Computed values

| Crystal | Symmetry | Case | Theory | Result |
|---|---|---|---|---|
| TaNb3N4 | Cmmm | - | r2SCAN | N(E) within ~0.2 eV of EF 0.451 states/eV per atom |
| ordered W₀.₅Mo₀.₅O₃ | No. 225 | (001) biaxial strain, ε = +2% | PW91 | cell volume per atom 14.6 Å³/atom |